rVV10 gives PbZnSe2 (space group P63mc) a heat of formation of -0.51 eV per atom. r2SCAN gives HfRuSe4 (space group P4/mmm) (remark: doubtful: it includes the strain energy of another functional's geometry) a heat of formation of -0.53 eV per atom. r²SCAN+rVV10 predicts that RuCoSi4 (space group P4/mmm) (remark: doubtful: it includes the strain energy of another functional's geometry) has a heat of formation of -0.35 eV per atom. LDA predicts that TiW4 (space group C2/m) has a heat of formation of -0.09 eV per atom. WC predicts that hexagonal Ni2In (space group P63/mmc) has a heat of formation of 0.03 eV per atom. SevenNet-l3i5 (machine-learned potential) predicts that MoAg (space group P-6m2) has a heat of formation of 0.56 eV per atom. LDA gives NaSr2SiBr (space group P4mm) (remark: doubtful: it includes the strain energy of another functional's geometry) a heat of formation of -0.71 eV per atom. LDA gives TiSnS2Se2 (space group P3m1) (remark: doubtful: it includes the strain energy of another functional's geometry) a heat of formation of -0.81 eV per atom. r2SCAN gives InGaBi2 (space group P3m1) (remark: doubtful: it includes the strain energy of another functional's geometry) a heat of formation of -0.02 eV per atom. PBEsol gives In4TeSeS2 (space group Fmm2) a heat of formation of -0.36 eV per atom. r2SCAN predicts that ZrSn2PtTe8 (space group C2/m) has a heat of formation of -0.38 eV per atom. PET-MAD-S 1.6 (machine-learned potential) gives Ag3Zn3Sn2 (space group Pmm2) (remark: doubtful: it relaxed to a cell whose proportions differ from the given one's by over 8%) a heat of formation of 0.10 eV per atom.